First-principles data

## IrO2 in P42/mnm, Cl trapped at a vacancy of O, Cl next to 3 Ir and 5 O
r2SCAN meta-GGA results
vibrational energy ħω of Cl in the fixed host (lowest of three modes): 21 meV
vibrational energy ħω of Cl in the fixed host (middle of three modes): 56 meV
vibrational energy ħω of Cl in the fixed host (highest of three modes): 69 meV